Task: estimate the DFT-r2SCAN result for monoclinic VMgF5 (C2/c).
Answer: average distance from the V site to its 7 nearest neighbors 2.060 Å